At the PBEsol on rescaled r2SCAN geometries level, the bound S–vacancy pair, with the vacancy on the Ti site, in Si2Ti in Cmcm (relative to the defect-free crystal, S adjacent to 8 Si, H2S as S source and H2 as by-product, pure Ti as reservoir for the removed Ti) (remark: not checked against measurements) shows a solution energy (without zero-point energy) of 4.54 eV and a solution energy (with zero-point energy from r2SCAN) of 4.46 eV.
At the PBEsol on rescaled r2SCAN geometries level, the bound O–vacancy pair, with the vacancy on the C site, in CW2 in P-31m (lowest-energy V_C site, O coordination: 4 W + 2 C, incl. E_f(V_C), μ_O from O2(g), μ_C from pure C) (remark: not checked against measurements) shows a solution energy (without zero-point energy) of -0.95 eV and a solution energy (with zero-point energy from r2SCAN) of -0.88 eV.
According to PBEsol on rescaled r2SCAN geometries, the bound C–vacancy pair, with the vacancy on the B site, in B2Hf in P6/mmm (C coordinated by 3 B, vacancy formation energy included, referenced to diamond and elemental B) (remark: not checked against measurements) has a solution energy (without zero-point energy) of 1.92 eV.
At the PBEsol on r2SCAN geometries level, V on Rh's site in RhSi in Pnma (rich limits set by the pure elements or spontaneous vacancies, ignoring other compounds) (remark: not checked against measurements) shows a solution energy (Rh-rich, V from bulk V) of 1.58 eV and a solution energy (Si-rich, V from bulk V) of -0.19 eV.
According to PBEsol on r2SCAN geometries, amorphous Ta3N5 with one added Ir atom (q = +3, midgap Fermi level, mean over the most stable site in each supercell) (remark: not checked against measurements; a learned potential made the glass) has a solution energy (against bulk Ir) of -0.16 eV and a solution energy (against a free Ir atom) of -8.53 eV.
At the PBEsol on r2SCAN geometries level, a Fe interstitial in Ni3Si in Pm-3m (remark: not checked against measurements; it pushes an atom of Ni off its site) shows a solution energy (against bulk Fe) of 4.23 eV.
According to DFT-r2SCAN, a substitutional Ir impurity at the N site in MoN in Pnma (remark: not checked against measurements; the perfect host can distort, which makes this less sure) has a solution energy (against bulk Ir and N2) of 6.71 eV.
According to optB86b-vdW on r2SCAN geometries, a substitutional vanadium impurity at the Al site in AlCTa2 in P6_3/mmc (remark: not checked against measurements) has a solution energy (against bulk V and bulk Al) of 1.11 eV.
At the PBE0-D3(BJ) on r2SCAN+rVV10 geometries level, one H2O molecule in amorphous SnO2 (at one cell's lowest site, centred 2.3 Å from the nearest atom of the undisturbed glass, closest contact H to O 1.38 Å) (remark: not checked against measurements; a learned potential made the glass; for the intact gas, which may also react with the glass) shows a solution energy (from the free gas, negative if bound) of -1.26 eV.
According to optB86b-vdW on r2SCAN geometries, a substitutional Bi impurity at the Sc site in AlSc in Pm-3m (remark: not checked against measurements; may not be converged with the cell's size) has a solution energy (against bulk Bi and bulk Sc) of 2.23 eV.
At the rev-vdW-DF2 on r2SCAN+rVV10 geometries level, one N2 molecule in TiO2 (amorphous) (most stable location in one simulation box, center-to-nearest-atom distance in undisturbed glass: 2.21 Å, shortest contact: N···O 2.34 Å) (remark: not checked against measurements; a learned potential made the glass) shows a solution energy (from the free gas, negative if bound) of 1.23 eV.
According to HSE06 on r2SCAN geometries, Be_i in CDO (SiCOH), CH3/Si = 2/3 (q = +1, midgap Fermi level, mean over the most stable site in each supercell) (remark: not checked against measurements; the glass is a bond-switching model) has a solution energy (against a free Be atom) of -1.85 eV.
At the PBEsol on r2SCAN geometries level, a substitutional Mg impurity at the Mo site in Mo2N in I4_1/amd (remark: not checked against measurements; the host's order may not be its lowest; the perfect host can distort, which makes this less sure; may not be converged with the cell's size) shows a solution energy (against bulk Mg and bulk Mo) of -0.64 eV.
At the PBEsol on r2SCAN geometries level, Mg on Pd's site in Pd2Si in P-62m (the lowest of the inequivalent sites) (remark: not checked against measurements) shows a solution energy (against bulk Mg and bulk Pd) of 0.10 eV.
At the optB86b-vdW on r2SCAN geometries level, Cd on Si's site in NiSi2 in Fm-3m (rich limits set by the pure elements or spontaneous vacancies, ignoring other compounds) (remark: not checked against measurements) shows a solution energy (Ni-rich, Cd from bulk Cd) of 0.17 eV and a solution energy (Si-rich, Cd from bulk Cd) of 0.66 eV.
At the DFT-r2SCAN level, Sc on W's site in W in Im-3m (remark: not checked against measurements) shows a solution energy (against bulk Sc) of 0.23 eV.